formula & symmetry & system & method & remark & change in relaxed ideal work of fracture per H atom (energy at the new surface minus that in the bulk, negative if embrittling) [eV] & relative shift of the relaxed separation work from the pure-crystal value [%] & Griffith work of fracture after relaxation (both fracture surfaces together) [J/m^2] \\
\hline
HfO2 & P21/c & cleavage through a sheet of interstitial H in the (-111) plane, baddeleyite structure, axes a < b < c, β = 100°, 4.57 H per nm² or 2 per primitive cell of the plane, neutral cell, cut between atomic planes 0.67 Å apart, with O outermost on both sides & PBEsol on rescaled r2SCAN geometries & not checked against measurements & -0.81 & -25.0 & 1.774 \\